First-principles data

Q: What does PBE+D3(BJ) give for Pt₃TaS₂Se₆ in Pm (+1% biaxial strain in the (010) plane)?
A: The longest Se bond length in the first coordination shell is 3.130 Å and the out-of-plane strain ε_⊥ for the (010) orientation is -0.444 %.

Q: What does PBEsol give for Zn₃Cd₃S₅Se in Cm (+0.5% biaxial strain in the (001) plane)?
A: The longest Se bond length in the first coordination shell is 2.597 Å and the out-of-plane strain ε_⊥ for the (001) orientation is -0.482 %.

Task: estimate the PBE+D3(BJ) result for ordered Mo₀.₇₅W₀.₂₅Se₂ in Pmm2 (-1.5% biaxial strain in the (010) plane).
Answer: longest Se bond length in the first coordination shell 2.524 Å and out-of-plane strain ε_⊥ for the (010) orientation 0.614 %

Task: estimate the PBEsol result for ordered TlGaSe₀.₅Te₁.₅ in Fmm2.
Answer: longest Se bond length in the first coordination shell 2.457 Å

Q: What does r2SCAN give for BiP₃Se₂Te₄ in Imm2?
A: The longest Se bond length in the first coordination shell is 3.155 Å.

Task: estimate the r2SCAN result for Pb₃SSe₂ in C2/m (+2.4% biaxial strain in the (001) plane).
Answer: longest Se bond length in the first coordination shell 3.123 Å

Q: What does PBE give for ordered Zn₀.₅Hg₀.₅Se₀.₅Te₀.₅ in Pmm2?
A: The longest Se bond length in the first coordination shell is 2.726 Å.

Q: What does PBE give for Hf3P2Se2S in Amm2?
A: The longest Se bond length in the first coordination shell is 2.629 Å.

Q: What does PBEsol give for HfCuNaSe₃ in Pnma (+1.2% uniaxial strain along [001])?
A: The longest Se bond length in the first coordination shell is 2.977 Å and the average transverse strain is -0.330 %.

Q: What does PBEsol give for MgNa₂Se₂ in Ibam (+2.4% uniaxial strain along [001])?
A: The longest Se bond length in the first coordination shell is 3.391 Å and the average transverse strain is -0.459 %.

Task: estimate the r2SCAN+D3(BJ) result for ordered WSe₀.₂₅S₁.₇₅ in Cm (-2% biaxial strain in the (100) plane).
Answer: longest Se bond length in the first coordination shell 2.514 Å and out-of-plane strain ε_⊥ for the (100) orientation 0.798 %

Q: What does r2SCAN give for ordered GeSe₀.₅Te₀.₅ in Cm (+1% biaxial strain in the (010) plane)?
A: The longest Se bond length in the first coordination shell is 3.298 Å and the out-of-plane strain ε_⊥ for the (010) orientation is -0.438 %.

Task: estimate the rev-vdW-DF2 result for Ti2TaMoSe8 in Pmm2 (-1.2% biaxial strain in the (010) plane).
Answer: longest Se bond length in the first coordination shell 2.592 Å and out-of-plane strain ε_⊥ for the (010) orientation 0.701 %

Q: What does PBEsol give for AuCsSe in Cmcm (+0.75% biaxial strain in the (001) plane)?
A: The longest Se bond length in the first coordination shell is 2.423 Å and the out-of-plane strain ε_⊥ for the (001) orientation is -0.556 %.

Task: estimate the PBE+D3(BJ) result for ordered MoS₀.₂₅Se₁.₇₅ in Pm (+1.2% uniaxial strain along [100]).
Answer: longest Se bond length in the first coordination shell 2.542 Å and average transverse strain -0.220 %

Task: estimate the r2SCAN result for Zn₂MgSe₃ in Imm2 (+3% uniaxial strain along [001]).
Answer: longest Se bond length in the first coordination shell 2.578 Å and average transverse strain -1.124 %

Q: What does rVV10 give for PtWSe₄ in P2/m (at 1 GPa)?
A: The longest Se bond length in the first coordination shell is 2.617 Å and the relative volume change is -2.218 %.

Task: estimate the PBE result for Ge₆SSe₂Te₃ in C2/m (at 6 GPa).
Answer: longest Se bond length in the first coordination shell 2.765 Å and relative volume change -8.801 %

Q: What does PBE give for ordered Cd₀.₅Mg₀.₂₅Zn₀.₂₅S₀.₅Se₀.₅ in Fmm2 (-1.6% uniaxial strain along [010])?
A: The longest Se bond length in the first coordination shell is 2.655 Å and the average transverse strain is 0.539 %.

Q: What does PBE give for Al₆Se₇ in P2₁/m (+2% biaxial strain in the (100) plane)?
A: The longest Se bond length in the first coordination shell is 2.780 Å and the out-of-plane strain ε_⊥ for the (100) orientation is -1.181 %.

Q: What does PBEsol give for Li₄TeSeO₈ in Amm2?
A: The longest Se bond length in the first coordination shell is 1.680 Å.

Task: estimate the r2SCAN result for orthorhombic Cu2GeSe3 in Imm2 (+0.5% biaxial strain in the (001) plane).
Answer: longest Se bond length in the first coordination shell 2.508 Å

Q: What does PBEsol give for Ge₂Sb₂Se₂Te₃ in Cm (-0.75% biaxial strain in the (100) plane)?
A: The longest Se bond length in the first coordination shell is 3.210 Å and the out-of-plane strain ε_⊥ for the (100) orientation is 0.219 %.

Q: What does PBEsol give for Pb₂SiSe₄ in P2₁/c (+1.5% biaxial strain in the (001) plane)?
A: The longest Se bond length in the first coordination shell is 2.294 Å and the out-of-plane strain ε_⊥ for the (001) orientation is -1.383 %.

Q: What does PBE+D3(BJ) give for Nb2Re2Se7Te in Pm (-1.5% biaxial strain in the (001) plane)?
A: The longest Se bond length in the first coordination shell is 2.598 Å and the out-of-plane strain ε_⊥ for the (001) orientation is 0.735 %.

Task: estimate the r2SCAN+rVV10 result for Sn2Ge2SSe3 in Pm (-3% biaxial strain in the (001) plane).
Answer: longest Se bond length in the first coordination shell 2.773 Å and out-of-plane strain ε_⊥ for the (001) orientation 1.521 %

Q: What does rev-vdW-DF2 give for PbSnSSe in Amm2 (+1.6% uniaxial strain along [100])?
A: The longest Se bond length in the first coordination shell is 3.025 Å and the average transverse strain is -0.560 %.

Q: What does r2SCAN give for ordered Sn₀.₅Ge₀.₅S₁.₅Se₀.₅ in Ima2 (+3% biaxial strain in the (001) plane)?
A: The longest Se bond length in the first coordination shell is 2.694 Å and the out-of-plane strain ε_⊥ for the (001) orientation is -1.165 %.

Q: What does PBEsol give for P₂Se₅ in Fdd2 (+2.4% biaxial strain in the (100) plane)?
A: The longest Se bond length in the first coordination shell is 2.350 Å and the out-of-plane strain ε_⊥ for the (100) orientation is -1.043 %.

Task: estimate the LDA result for InCuSSe in I2₁2₁2₁ (-4.5% biaxial strain in the (001) plane).
Answer: longest Se bond length in the first coordination shell 2.555 Å and out-of-plane strain ε_⊥ for the (001) orientation 5.964 %

Task: estimate the PBEsol result for VOSe in Cmmm (-1.2% uniaxial strain along [100]).
Answer: longest Se bond length in the first coordination shell 2.523 Å and average transverse strain 0.277 %

Task: estimate the LDA result for ordered GeS₀.₂₅Se₀.₂₅Te₀.₅ in C2/m (at 1 GPa).
Answer: longest Se bond length in the first coordination shell 2.761 Å and relative volume change -1.504 %